{"formula": "Ga3InP3Sb", "sg": "Amm2", "xc": "MACE-MPA-0 (machine-learned potential)", "bulk modulus B [GPa]": 68}
{"formula": "Cu2CoBr4", "sg": "I-42m, no. 121", "xc": "PBEsol", "Debye temperature from elastic constants [K]": 177.1}